1. Ti3VSiC2 (Cmcm): HSE06 heat of formation -0.90 eV/atom